Calculated properties

orthorhombic LaBO₃ | r2SCAN meta-GGA | static dielectric constant ε0 14.1; vs measured: static permittivity 11.8 (ceramic, at about 15 GHz, sintered at 1300 C)
NH4NaSO4·2H2O in P212121 | r2SCAN and r2SCAN+rVV10 | static dielectric constant ε0 4.9
FeAl₂ in Fddd, No. 70 | r2SCAN and HSE06 | static dielectric constant ε0 59.5
LaTi₃O₇ in P2₁/m, No. 11 | r2SCAN+U and HSE06 | static dielectric constant ε0 36.1
ZnCr₂O₄ in Fd3̄m, No. 227 | r2SCAN+U and HSE06 | static dielectric constant ε0 9.2
SrWO₄ in P4/nbm, No. 125 | r2SCAN meta-GGA | static dielectric constant ε0 9.2; vs measured: SrWO4 (I41/a): static permittivity 7.9 (ceramic, microwave frequency)
CaAgSb in Pnma, No. 62 | r2SCAN meta-GGA | static dielectric constant ε0 20.3
CaAl₂SiN₄ in Pmn2₁, No. 31 | r2SCAN meta-GGA | static dielectric constant ε0 9.3
MgAs₂O₆ in P3̄1m, No. 162 | r2SCAN meta-GGA | static dielectric constant ε0 9.9
SrCuIrO₆ in C2, No. 5 | r2SCAN and HSE06 | static dielectric constant ε0 12.6
MgCr₅S₈ in I4̄m2, No. 119 | r2SCAN+U and HSE06 | static dielectric constant ε0 10.7
CsBe2(BO3)F2 in R32 | r2SCAN meta-GGA | static dielectric constant ε0 4.9
K₂Ca₄USi₄O₁₆ in P1̄, No. 2 | r2SCAN meta-GGA | static dielectric constant ε0 8.8
ZnBeS₂ in I4̄2d, No. 122 | r2SCAN meta-GGA | static dielectric constant ε0 8.0
Ba₂CrSnO₆ in I4/mmm, No. 139 | r2SCAN+U and PBEsol+U | static dielectric constant ε0 28.9
RbGaCr₂O₈ in C2/m, No. 12 | r2SCAN meta-GGA | static dielectric constant ε0 7.4
Ba₃Pt₂ZrO₉ in P6₃/mmc, No. 194 | r2SCAN meta-GGA | static dielectric constant ε0 20.4
SiTe₂ in Ibam, No. 72 | r2SCAN and r2SCAN+rVV10 | static dielectric constant ε0 8.9
ScNbPt2Sn2 in Pmn21 | r2SCAN meta-GGA | static dielectric constant ε0 22.3
Sc₂TiO₅ in Pnma, No. 62 | r2SCAN meta-GGA | static dielectric constant ε0 31.3
BiO(IO3) in Pca21 | r2SCAN and r2SCAN+rVV10 | static dielectric constant ε0 28.3
PdGeTeO₆ in P3̄1c, No. 163 | r2SCAN and HSE06 | static dielectric constant ε0 9.7
MgRuF6 in R-3 | r2SCAN and HSE06 | static dielectric constant ε0 5.0
CaV2O4 in P21/c | r2SCAN+U and HSE06 | static dielectric constant ε0 14.1
W(PO₄)F in C2/c, No. 15 | r2SCAN+U and HSE06 | static dielectric constant ε0 7.5
Mg2MnO2(BO3) in Pbam | r2SCAN+U and HSE06 | static dielectric constant ε0 8.9
CrBr₂ in C2/m, No. 12 | r2SCAN+U+rVV10 and HSE06 | static dielectric constant ε0 6.0
BaAl2Ti2O8 in P-3 | r2SCAN meta-GGA | static dielectric constant ε0 7.7
Mg₃MnTe₄ in Pmn2₁, No. 31 | r2SCAN+rVV10 and HSE06 | static dielectric constant ε0 7.4
Zr₂ON₂ in P1, No. 1 | r2SCAN meta-GGA | static dielectric constant ε0 28.4
Sm₂OSeF₂ in P6₃/m, No. 176 | r2SCAN meta-GGA | static dielectric constant ε0 13.3
Cu(SCN)₂ in P1̄, No. 2 | r2SCAN+rVV10 and HSE06 | static dielectric constant ε0 6.6